## (10$\bar{1}$0)-oriented TaIrRh surface [#194], t$_{film}$ = 7.6 Å
vdW-DF2 results
DOS within ~0.2 eV of E$_{F}$: 0.735 states/eV per atom